First-principles data

Nb6Mo5Ru (Immm, orthorhombic) by r2SCAN, with independent particles -> film's extinction coefficient k at 193 nm 3.07, film's refractive index n at 193 nm 0.95, thickness for an optical density of 3 at 193 nm 36 nm